Simulation summary

Within r²SCAN+rVV10, trigonal HfTiVS6 (P312) is found to have a net moment of 0.1 μB/atom.
rhombohedral SrFeBi2O6 (R3) (+2% strain applied along the [0001] axis) was studied in PBEsol, where its net moment equals 0.4 μB/atom.